Within GGA-PBEsol, Ba4SrAu2O8 in I4/mmm (remark: doubtful: the cell and its end members may not have kept one structure) is found to have an excess enthalpy over a mechanical mixture of I4/mmm Ba5Au2O8 and I4/mmm Sr5Au2O8 of 35.51 meV per atom.